First-principles data

D022 niobium trialuminide (I4/mmm, #139), under biaxial strain of -1.6% in the (110) plane by r²SCAN -> cell length a 3.812 Å, c 8.441 Å, ρ$_{calc}$ 4.708 g/cm3, mean nearest-neighbor separation 2.668 Å, shortest center-to-vertex distance in the Al coordination polyhedron 2.668 Å, distance from aluminum to the furthest atom in its first coordination sphere 2.844 Å [measured: unstrained NbAl3 (DO22, I4/mmm): density 4.5 g/cm³ (approximate); unstrained NbAl3 (D0_22, I4/mmm): a = 3.841, c = 8.609 Å]
γ-indium monoselenide (R3m, #160), -3% [1$\bar{1}$00] uniaxial strain, lateral dimensions fixed by r²SCAN+D3(BJ) -> softest optical mode frequency at q = 0 (negative if unstable) 40.37 cm⁻¹
In3Se (R-3m) by GGA-PBEsol -> volume 25.9 Å³ per atom
rhombohedral Ru$_2$N (R$\bar{3}$m, #166), at 8 GPa by SCAN+rVV10 -> D(E) averaged from about 0.2 eV below to about 0.2 eV above E$_F$ 1.010 states/eV per atom, Fermi velocity averaged over the Fermi surface 4.541 10⁵ m/s
orthorhombic ZrSc$_2$O (Cmmm, #65) by GGA-PBEsol -> softest optical mode frequency at q = 0 (negative if unstable) 163.0 cm⁻¹
trigonal LuY$_2$LaO$_6$ (P3m1, #156) by GGA-PBEsol -> elastic-constant Debye temperature T$_D$ 337.5 K
Tl2AgIrCl6 (P-3m1, no. 164), on the lattice of Cs2AgIrCl6 by PET-OMat-S (machine-learned potential) (remark: without LO-TO splitting) -> maximum zone-center phonon frequency (no LO-TO splitting) 300 cm⁻¹
tetragonal SiC (silicon carbide) (P4$_2$/mnm, #136), uniaxial strain ∥ [100]: -3% by GGA-PBEsol -> energy difference ΔE with respect to the unstrained lattice 9.128 meV per atom, stress along the uniaxial loading direction (positive for tension) -8.828 GPa
MgHgZn3S5 (R3m) by GGA-PBEsol (remark: without LO-TO splitting) -> maximum zone-center phonon frequency (no LO-TO splitting) 386 cm⁻¹
hexagonal Al$_2$AuAgO$_4$ (P$\bar{6}$m2, #187) by LDA -> computed band gap 0.52 eV
monoclinic NbCrSr$_2$O$_6$ (C2/m, #12), uniaxial strain ∥ [010]: +1% by HSE (remark: not the ground state) -> distance from strontium to the furthest atom in its first coordination sphere 2.962 Å, average Poisson strain -0.234 %
tetragonal ScAgTe$_2$ (P$\bar{4}$m2, #115) by MS2 -> computed smallest valence-to-conduction band gap at the same k-point 1.840 eV